Computed values

monoclinic Mg4SeTe3 (Cm) / DFT (PBE) / d_min(Se–first shell) 2.628 angstrom / maximum distance from Se to its first-shell neighbors 2.667 angstrom
Bi2Sc2Se3Te3 (Cm) / PBE+D3(BJ) / d_min(Se–first shell) 2.696 angstrom / maximum distance from Se to its first-shell neighbors 3.219 angstrom
monoclinic Mg3Cd4HgSe8 (Pm) / DFT (LDA) / d_min(Se–first shell) 2.545 angstrom / maximum distance from Se to its first-shell neighbors 2.624 angstrom
monoclinic Bi2Sb2Se3Te3 (Cm) / PBE+D3(BJ) / d_min(Se–first shell) 2.789 angstrom / maximum distance from Se to its first-shell neighbors 2.892 angstrom